Simulation summary

compound & method & remark & 0 K thermochemical threshold energy [eV] \\
\hline
the gas-phase dissociative electron attachment e⁻ + TaF(OH) → Ta(OH) + F⁻ & B2GP-PLYP-D3(BJ)//ωB97X-D3(BJ) & not checked against measurements; a ground state's spin is unsure; spin-contaminated & 3.40 \\